At the DFT-r2SCAN level, Pt_i in FeSi-type ruthenium monosilicide shows a distance from the Pt atom to its nearest neighbour, Si (charge +1) of 2.17 Å, a distance from the Pt atom to its nearest neighbour, Si (charge -1) of 2.18 Å and a distance from the Pt atom to its nearest neighbour, Si (charge -2) of 2.17 Å.